Computed values

Compound, Functional, Remark, Nearest Ru neighbor distance in the transition-state geometry of the most favorable hop [Å], "Saddle-point height over the outermost atom of the clean surface, lowest-energy hopping path [Å]", Bader charge at the transition state of the lowest-barrier hop [e], "Adatom local spin magnetic moment, magnitude, by Hirshfeld analysis at the saddle of the minimum-barrier hop [Bohr magnetons]"
a single Mo adatom on Ru(0001) with Ni in a quarter of its top layer, r²SCAN+rVV10, the added element's arrangement is assumed, 2.19, 1.56, 0.52, 0.00